## Li2LaYTe4 [P2/m], Zn substituting for Li (site 2 of 2), 1 in 8
r2SCAN meta-GGA results
substitution energy E_sub: 2.56 eV

## alpha-W, substitutional cerium impurity, 1 in 32
r2SCAN meta-GGA results
substitution energy E_sub: 2.91 eV

## 6H-SiC [P63mc], tellurium atom occupying a silicon lattice site (site 1 of 3), 1 in 24
r2SCAN meta-GGA results
substitution energy E_sub: 7.89 eV

## IrLaCa2Sr [P2/m], platinum atom occupying an iridium lattice site, 1 in 6
r2SCAN meta-GGA results
substitution energy E_sub: -1.09 eV

## MgSiPAs [I212121], tellurium atom occupying an arsenic lattice site, 1 in 10
TM results
remark: doubtful: it includes the strain energy of another functional's geometry
substitution energy E_sub: 1.10 eV

## Tl2ScRbCl6 [R3], nickel atom occupying a thallium lattice site (site 1 of 2), 1 in 6
BEEF-vdW results
remark: doubtful: it includes the strain energy of another functional's geometry
substitution energy E_sub: 2.87 eV

## NbCrCN [R3m], tin atom occupying a niobium lattice site, 1 in 7
MACE-MPA-0 (machine-learned potential) results
substitution energy E_sub: 4.51 eV

## GaMnGe [P4/nmm], vanadium atom occupying a gallium lattice site, 1 in 8
DFT (PBEsol) results
remark: doubtful
substitution energy E_sub: -0.30 eV